Simulation summary

Formula	Case	Functional	Remark	O 1s core-level binding energy (CLBE, from the surface's pre-adsorption vacuum level, aligned to one measured peak) [eV]	ΔEB(O 1s) relative to the substrate line [eV]	O 1s BE shift from the substrate line (initial-state part only) [eV]	Final-state (screening) contribution to the O 1s binding energy shift from the substrate line [eV]
α-cristobalite SiO2 (101) with silanol number αOH = 4.9 nm⁻² (single silanols)	surface O atom (bonded to Si, and to Zn of the adsorbate; 0.3 Å below the adsorbate-free surface's top heavy atom) beside the adsorbed product of the step O-SiMe3* + ZnEt2 → O-ZnEt* + SiMe3Et (earlier: SiMe3(NMe2) binds at O-H and loses NMe2 as HNMe2), coverage 0.61 per nm²	r2SCAN ΔSCF on r2SCAN+rVV10 geometries	its lab check passed, but had no case like this; the product may have lower forms	536.33	-1.64	-1.21	-0.43